Formula & Symmetry & System & Method & Remark & Result \\
\hline
Rb3LaCl6 & R-3 & Hf dopant on a La site, substituted fraction x = 1/4 & r²SCAN & - & net spin magnetisation per cell 1 μB; maximum local spin moment 0.567 μB \\
In2Ga2PAs3 & Fmm2 & - & r²SCAN+D4 & - & calculated largest gap near EF 0.515 eV; calculated gap between the highest occupied and lowest unoccupied levels 0.515 eV \\
chalcopyrite cadmium silicon arsenide & - & Bi dopant on a Cd site, 25% Bi doping & r²SCAN & - & unit-cell edge length a 6.147 angstrom; c-axis lattice parameter 10.53 angstrom; average of the 4 shortest interatomic distances from the doping site 2.845 angstrom; relative change in volume per atom 3.727 % \\
lithium oxide (001) & P4_2/mnm & 18.4 Å thick & HSE & - & calculated minimum direct band gap 4.493 eV \\
Mo6PtNi & P4/mmm & V substituting for Mo (next to 8 Mo and 4 Ni), 1 in 24 & GGA-PBEsol & - & substitution energy -0.03 eV \\
HMnNiO3 & Cmc2_1 & neutral Mn-site vacancy, 24-site supercell, all Δμ = 0 relative to the elemental phases & GAM & doubtful: it includes the strain energy of another functional's geometry & defect formation energy 5.36 eV \\
InGaPAs & Pm & - & r²SCAN & - & unit-cell edge length a 7.103 angstrom; unit-cell parameter b 4.074 angstrom; c-axis lattice parameter 10.02 angstrom \\
VCo3Si5 & I-4m2 & neutral vanadium-on-Co antisite defect (next to 8 Si), 36-site supercell, all Δμ = 0 relative to the elemental phases & r²SCAN & - & defect formation energy 2.61 eV \\
Ti4Ru5Ga & P4/mmm & Si dopant on a Ga site, substituted fraction x = 1/4 & r²SCAN & - & unit-cell edge length a 3.061 angstrom; c-axis lattice parameter 15.13 angstrom; average of the 14 shortest interatomic distances from the doping site 2.772 angstrom; relative change in volume per atom -0.419 % \\
Mn3Ir3Co3PbSi2 & Imm2 & - & MACE-MPA-0 (machine-learned potential) & - & V/N 13.6 A^3/atom \\
MoCo3Ni4 (100) & I4/mmm & 6.9 Å thick & HISS & doubtful: it includes the strain energy of another functional's geometry & surface energy 1.43 J m⁻² \\
Rh5Co7 & P3m1 & - & GGA-PBEsol & - & compression modulus 246 GPa \\